orthorhombic Ga4NP2As in Amm2 (at a pressure of 8 GPa) was studied in PBEsol (remark: doubtful: the result may have an error that comes from the set-up or the analysis), where its mean distance from the Ga site to its first shell of neighbours equals 2.149 Å. monoclinic Ga4N2PAs in Pm was studied in PBEsol, where its mean distance from the Ga site to its first shell of neighbours equals 2.104 Å. monoclinic YScGa2N4 in Cm was studied in r2SCAN, where its mean distance from the Ga site to its first shell of neighbours equals 2.195 Å. trigonal Ga3N2P in P3m1 was studied in r2SCAN (remark: doubtful: the result may have an error that comes from the set-up or the analysis), where its mean distance from the Ga site to its first shell of neighbours equals 2.067 Å. monoclinic GaBNP in Pm was studied in PBE, where its mean distance from the Ga site to its first shell of neighbours equals 2.065 Å. Within PBEsol, monoclinic ordered In0.5Ga1.5O3 in Cm is found to have a mean distance from the Ga site to its first shell of neighbours of 2.068 Å.